Within PET-OMat-S (machine-learned potential), In4Ga3PAs6 in R3m, rhombohedral (-1.5% uniaxial strain along [0001]) is found to have an average volume per atom of 26.5 Å³/atom.

Rh3Ge in Pm-3m was studied in LDA, where its average volume per atom equals 13.4 Å³/atom.

beta1-Cu3Al (on the lattice of Ni3Al) was studied in WC, where its N(E) within ~0.2 eV of E_F equals 0.257 states/eV per atom and its average v_F equals 11.93 10⁵ m/s.

Within MACE-MPA-0 (machine-learned potential), ScSn3N4 in Pm-3m, cubic (remark: without LO-TO splitting) is found to have a top zone-centre optical mode of 220 cm-1.